Computed values

GaCoFeV (F-43m) (-1.6% uniaxial strain along [001]) was studied in DFT (PBEsol), where its orbital magnetic moment μL of the most magnetic species equals 0.009 Bohr magnetons, its energy relative to the unstrained structure equals 0.731 meV/atom and its axial stress under uniaxial loading (tensile positive) equals -1.427 GPa.